Ga-Zn-O in the amorphous phase (Ga:Zn at. ratio 1:5), Ga atom (neighbours O at 1.90, 1.91, 1.92, 1.94 and 2.16 Å; nearest metal Zn at 2.75 Å; 4.41 Å from the defect) at an O vacancy (charge +1; the missing O was bonded to 1 Ga and 3 Zn; nearest metals Ga at 1.7 Å, Zn at 2.0 Å, Zn at 2.6 Å, Zn at 2.8 Å and Ga at 3.2 Å) by HSE06 on r²SCAN geometries (remark: not checked against measurements; a learned potential made the glass; this method's Ga and In couplings were 30 to 70% too small in two measured radicals; the isotropic part lacks core polarization; this form is never the stable one in HSE06) -> ⁶⁹Ga isotropic hyperfine coupling constant 24.6 MHz, ⁶⁹Ga hyperfine tensor principal component with the smallest absolute value 22.7 MHz, ⁶⁹Ga hyperfine principal value (intermediate in magnitude) 22.9 MHz, largest-magnitude ⁶⁹Ga A-tensor principal component 28.3 MHz
amorphous Ga2O3, O atom (bonded to 3 Ga; 2.60 Å from the defect) at interstitial H (charge -1; as H on metal; nearest metals Ga at 1.6 Å, Ga at 2.3 Å, Ga at 3.0 Å, Ga at 3.1 Å and Ga at 3.2 Å) by r2SCAN (remark: not checked against measurements; a learned potential made the glass; usually not the lowest form at this charge; without the cell's charged background, about 0.2 eV higher per unit of positive charge; with the core hole its sign may differ) -> ΔEB(O 1s, initial state) with respect to the pristine-film O average -0.39 eV, O 1s BE shift (initial state only, same atom, defective minus pristine) -0.54 eV
the reaction Al(iPr-amd)* → Al* + iPr-amd* on Al/Cu-terminated η2-CuAl(001) (axes b < c < a), iPr-amd: N,N'-diisopropylacetamidinate by harmonic transition-state theory on rev-vdW-DF2 (remark: this method missed its lab check on barriers) -> log10 of the forward rate constant in s⁻¹ at 200 °C 5.9, log10 of the forward rate constant in s⁻¹ at 300 °C 7.0, log10 of the forward rate constant in s⁻¹ at 400 °C 7.9, log10 of the reverse rate constant in s⁻¹ at 300 °C, per site at unit coverages 3.5
Si0.5Ge0.5(001)/SiO2 interface with Si0.5Ge0.5 pseudomorphically strained to Si, Si dangling bond (backed by two Si and one Ge, a centre of the Pb family) near the interface, 0.9 Å into the Si0.5Ge0.5 from interface 1, total charge 0, reaction: Si• + HF → Si-F + H by HISS (remark: one path at one site in one model; the released atom ends up bonded, not free; an end point may not be fully relaxed; not checked against measurements) -> initial-state energy on the reaction path, measured from the bare neutral dangling bond and isolated HF -0.15 eV
HfZrO4 in Pc, Y_Hf-V_O, polar orthorhombic phase, Hf and Zr in alternate (001) planes, charge 0, spin 1/2, on the O site with 2 Hf and 1 Zr at a mean 2.11 Å, about C1 symmetry, nucleus: Zr with 6 O at 2.03 to 2.22 Å, with the most spin by HSE06 -> ⁹¹Zr quadrupole coupling constant CQ -55.5 MHz, asymmetry of the EFG tensor 0.22, N↑ − N↓ in the atom's Voronoi cell 0.274 electrons, s-projected spin magnetization within the atom's PAW sphere 0.027 electrons, p contribution to the site's PAW-sphere spin magnetisation 0.006 electrons, d contribution to the site's PAW-sphere spin magnetisation 0.105 electrons
AlCl2I adsorbed on Al/Cu-terminated θ-CuAl2(101) by optB88-vdW//rev-vdW-DF2 (remark: the same calculation in rev-vdW-DF2 missed its lab check on binding energies) -> harmonic free energy of adsorption at 10 Pa and 200 °C -0.43 eV, harmonic free energy of adsorption at 10 Pa and 300 °C -0.18 eV, harmonic free energy of adsorption at 10 Pa and 400 °C 0.08 eV
one Pb atom on suspended single-layer 1T-PtSe2 with a closest-spaced pair of V_Se, one per face by HSE06+rVV10 on r²SCAN+rVV10 geometries (remark: not checked against measurements; leaving the opening costs more) -> permeation barrier across the sheet, referenced to the landing site 1.28 eV
zinc blende GaAs in F-43m, Si_Ga-V_Ga, in its lowest form at each charge by HSE06 -> ε(-1/-2) − Ev 0.52 eV, pressure coefficient of the energy separation from the VBM up to the (-1/-2) level -8 meV/GPa, pressure coefficient of the depth of the (-1/-2) charge transition level below the conduction band edge 125 meV/GPa
bare wurtzite ZnO(10-10), O atom (in CHO2; bonded to C, and to Zn of the surface; one of 2 alike) of reacted HCOOH (split into CHO2 (on Zn) and H (on O)), coverage 0.75 per nm² by r²SCAN on r²SCAN+rVV10 geometries (remark: other products may be lower) -> ground-state Bader charge of O -1.22 e, Bader charge on O in the core-hole state, including the charge of the hole -0.71 e, increase in the adsorbate's Bader electron population with the core hole (an overestimate of the charge transfer) 0.21, range (max − min) of O 1s shifts over like atoms in the initial-state approximation 0.10 eV
reaction Ru(dmbd)(CO)2* → Ru(dmbd)(CO)* + CO* on Ru(10-15), dmbd: 2,3-dimethylbutadiene by optB88-vdW//rev-vdW-DF2 (remark: the same calculation in rev-vdW-DF2 missed its lab check; a bond is so stretched that an adsorbate may be little more than its pieces; the path may not begin at the reactant's pose; no saddle, as the path falls straight to the products) -> ΔE_max of the proposed path vs. adsorbed reactant 0.00 eV
zinc blende SiGe in F-43m, B_Ge-F_i, an ordered alloy, charge -1, spin 1/2, about Cs symmetry, nucleus: Ge with 1 F at 2.24 Å and 3 Si at 2.35 to 2.36 Å, with the most spin by HSE06 (remark: this charge is never the stable one; probably depends on the cell's size; the isotropic part lacks core polarization) -> smallest-magnitude principal value of the ⁷³Ge hyperfine tensor -47.4 MHz, ⁷³Ge hyperfine principal value A2 (ordered by magnitude) -47.6 MHz, principal ⁷³Ge HFCC of greatest magnitude -97.5 MHz
TaN in P-6m2, cleavage fracture on a (10-10) plane decorated with Si_N substitutional defects, WC-type structure, 2.95 Si per nm² or 1 per 4 primitive cells of the plane, neutral cell, cut between atomic planes 1.70 Å apart, with N outermost on one side and Ta on the other by r2SCAN (remark: not checked against measurements; r2SCAN probably overstates the clean faces' magnetism; the guest affects this cut only indirectly) -> change in the work of rigid separation from the pure host value, per silicon atom -1.56 eV, maximum traction under rigid separation 54.2 GPa, relative change in cohesive strength (peak traction) vs. the pure crystal -13.8 %